Simulation summary

PBEsol+DMFT predicts that AuCu2GaS4 [I-42m, No. 121] has a largest lasting magnetic moment of any d shell in the paramagnetic regime of 0.018 μ_B, a largest instantaneous d-electron local moment of 0.419 μ_B and a quasiparticle mass enhancement of 1.006. PBEsol+DMFT gives AlNTi3 [Pm-3m, No. 221] (+3% (111) biaxial strain) a largest lasting magnetic moment of any d shell in the paramagnetic regime of 0.201 μ_B, a largest instantaneous d-electron local moment of 1.610 μ_B and a quasiparticle mass enhancement of 1.288. PBEsol+DMFT gives C4HfTaV2 [C2/m, No. 12] a largest lasting magnetic moment of any d shell in the paramagnetic regime of 0.188 μ_B, a largest instantaneous d-electron local moment of 1.746 μ_B and a quasiparticle mass enhancement of 1.187. PBEsol+DMFT predicts that Co7Rh [I4/mmm, No. 139] has a largest lasting magnetic moment of any d shell in the paramagnetic regime of 1.296 μ_B, a largest instantaneous d-electron local moment of 1.776 μ_B and a quasiparticle mass enhancement of 4.114. PBEsol+DMFT gives Ge4Ni2TaZr [P4mm, No. 99] (strained +3.6% in shear between [001] and [100]) a largest lasting magnetic moment of any d shell in the paramagnetic regime of 0.150 μ_B, a largest instantaneous d-electron local moment of 1.003 μ_B and a quasiparticle mass enhancement of 1.236. PBEsol+DMFT predicts that NiPdPt10 [C2/m, No. 12] has a largest lasting magnetic moment of any d shell in the paramagnetic regime of 0.339 μ_B, a largest instantaneous d-electron local moment of 1.060 μ_B and a quasiparticle mass enhancement of 1.145. PBEsol+DMFT predicts that AlLaNi [P-6m2, No. 187] has a largest lasting magnetic moment of any d shell in the paramagnetic regime of 0.068 μ_B, a largest instantaneous d-electron local moment of 1.002 μ_B and a quasiparticle mass enhancement of 1.139. PBEsol+DMFT predicts that AlCoRuTi [Pmmm, No. 47] has a largest lasting magnetic moment of any d shell in the paramagnetic regime of 0.074 μ_B, a largest instantaneous d-electron local moment of 1.560 μ_B and a quasiparticle mass enhancement of 1.242. PBEsol+DMFT gives ZrHf4Co [P4/mmm] a largest lasting magnetic moment of any d shell in the paramagnetic regime of 0.422 μ_B, a largest instantaneous d-electron local moment of 1.472 μ_B and a quasiparticle mass enhancement of 1.196. PBEsol+DMFT predicts that Al3Co5 [P3m1, No. 156] (in the unit cell of Cu5Al3) has a largest lasting magnetic moment of any d shell in the paramagnetic regime of 1.144 μ_B, a largest instantaneous d-electron local moment of 1.753 μ_B and a quasiparticle mass enhancement of 2.531. PBEsol+DMFT predicts that Co2AuSn [P4/mmm] (+2% biaxial strain in the (100) plane) has a largest lasting magnetic moment of any d shell in the paramagnetic regime of 0.702 μ_B, a largest instantaneous d-electron local moment of 1.523 μ_B and a quasiparticle mass enhancement of 2.167. PBEsol+DMFT predicts that pyrochlore Ca2O7Ru2 has a largest lasting magnetic moment of any d shell in the paramagnetic regime of 1.816 μ_B and a largest instantaneous d-electron local moment of 2.316 μ_B. PBEsol+DMFT predicts that CoGeIrSc [F-43m, No. 216] (under an applied pressure of 10 GPa) has a largest lasting magnetic moment of any d shell in the paramagnetic regime of 0.746 μ_B, a largest instantaneous d-electron local moment of 1.499 μ_B and a quasiparticle mass enhancement of 2.334. PBEsol+DMFT gives CrRuFeAl [F-43m] a largest lasting magnetic moment of any d shell in the paramagnetic regime of 1.210 μ_B, a largest instantaneous d-electron local moment of 2.289 μ_B and a quasiparticle mass enhancement of 2.156. PBEsol+DMFT predicts that post-perovskite iron(III) oxide [Cmcm, No. 63] has a largest lasting magnetic moment of any d shell in the paramagnetic regime of 4.743 μ_B and a largest instantaneous d-electron local moment of 4.767 μ_B. PBEsol+DMFT gives Co5MoPtTa [P4/mmm, No. 123] a largest lasting magnetic moment of any d shell in the paramagnetic regime of 0.307 μ_B, a largest instantaneous d-electron local moment of 1.768 μ_B and a quasiparticle mass enhancement of 1.539. PBEsol+DMFT predicts that LaMn2Sn2 [I4/mmm] (remark: not the ground state) has a largest lasting magnetic moment of any d shell in the paramagnetic regime of 3.459 μ_B and a largest instantaneous d-electron local moment of 3.615 μ_B. PBEsol+DMFT predicts that CoNi2Sb8 [P-1, No. 2] has a largest lasting magnetic moment of any d shell in the paramagnetic regime of 0.067 μ_B, a largest instantaneous d-electron local moment of 1.316 μ_B and a quasiparticle mass enhancement of 1.124. PBEsol+DMFT predicts that gupeiite (triiron silicide) has a largest lasting magnetic moment of any d shell in the paramagnetic regime of 2.356 μ_B and a largest instantaneous d-electron local moment of 2.617 μ_B. PBEsol+DMFT predicts that FeGa2 [Fddd, No. 70] has a largest lasting magnetic moment of any d shell in the paramagnetic regime of 0.169 μ_B and a largest instantaneous d-electron local moment of 1.761 μ_B. PBEsol+DMFT predicts that vanadium monoxide (VO) [P4/nmm, No. 129] has a largest lasting magnetic moment of any d shell in the paramagnetic regime of 0.552 μ_B, a largest instantaneous d-electron local moment of 1.810 μ_B and a quasiparticle mass enhancement of 1.875. PBEsol+DMFT gives Ni3P2 [P-4m2] (+3% uniaxial strain along [100], other dimensions held) a largest lasting magnetic moment of any d shell in the paramagnetic regime of 0.077 μ_B, a largest instantaneous d-electron local moment of 1.025 μ_B and a quasiparticle mass enhancement of 1.235. PBEsol+DMFT gives Co2MgMn [R-3m, No. 166] (in the unit cell of MgMnRh2) a largest lasting magnetic moment of any d shell in the paramagnetic regime of 3.459 μ_B and a largest instantaneous d-electron local moment of 3.630 μ_B. PBEsol+DMFT predicts that Fe5Ge [P-3m1, No. 164] (-1% (11-20) biaxial strain) has a largest lasting magnetic moment of any d shell in the paramagnetic regime of 2.235 μ_B and a largest instantaneous d-electron local moment of 2.546 μ_B. PBEsol+DMFT predicts that fcc iron [Fm-3m, No. 225] has a largest lasting magnetic moment of any d shell in the paramagnetic regime of 1.604 μ_B, a largest instantaneous d-electron local moment of 2.338 μ_B and a quasiparticle mass enhancement of 3.918. PBEsol+DMFT gives A15 AuNb3 a largest lasting magnetic moment of any d shell in the paramagnetic regime of 0.209 μ_B, a largest instantaneous d-electron local moment of 1.757 μ_B and a quasiparticle mass enhancement of 1.167. PBEsol+DMFT gives Fe4Ni3 [I4/mmm] (-3.6% uniaxial strain along [001]) a largest lasting magnetic moment of any d shell in the paramagnetic regime of 1.980 μ_B, a largest instantaneous d-electron local moment of 2.481 μ_B and a quasiparticle mass enhancement of 3.921. PBEsol+DMFT predicts that RuAlO3 [R-3] has a largest lasting magnetic moment of any d shell in the paramagnetic regime of 0.581 μ_B, a largest instantaneous d-electron local moment of 1.385 μ_B and a quasiparticle mass enhancement of 1.818. PBEsol+DMFT gives Ru2TaZr [P4/mmm, No. 123] (+2.4% uniaxial deformation along [100]) a largest lasting magnetic moment of any d shell in the paramagnetic regime of 0.143 μ_B, a largest instantaneous d-electron local moment of 1.493 μ_B and a quasiparticle mass enhancement of 1.141. PBEsol+DMFT gives Hf4TiPt3 [Cmmm] a largest lasting magnetic moment of any d shell in the paramagnetic regime of 0.880 μ_B, a largest instantaneous d-electron local moment of 1.816 μ_B and a quasiparticle mass enhancement of 1.340. PBEsol+DMFT predicts that VRhCoNi [Pmmm] has a largest lasting magnetic moment of any d shell in the paramagnetic regime of 0.409 μ_B, a largest instantaneous d-electron local moment of 1.856 μ_B and a quasiparticle mass enhancement of 1.605. PBEsol+DMFT gives As2CrZr6 [P-62m, No. 189] a largest lasting magnetic moment of any d shell in the paramagnetic regime of 0.379 μ_B, a largest instantaneous d-electron local moment of 2.053 μ_B and a quasiparticle mass enhancement of 1.067.